{"formula": "ordered Ge0.5Si0.5O2", "sg": "P21, monoclinic", "xc": "PBEsol0", "calculated E_gap [eV]": 6.58}
{"formula": "Al5YN6", "sg": "P2/m, monoclinic", "xc": "PBE", "formation enthalpy [eV/atom]": -1.14}
{"formula": "Ga4GeS8(1 1 0) slab", "sg": "C2/m, monoclinic", "case": "7.0 Å thick film", "xc": "PBE+D3(BJ)", "remark": "doubtful: the cells may differ in a second way, such as a distortion that only some of them made, so their differences needn't come from the stated change", "valence band maximum below the vacuum level [eV]": 6.21}
{"formula": "Li3PSeS3", "sg": "Cm, monoclinic", "case": "chlorine-on-selenium substitution (Cl_Se), substitution level 1/8", "xc": "r2SCAN", "remark": "doubtful: it includes the strain energy of another functional's geometry", "ΔE_sub [eV]": -0.56}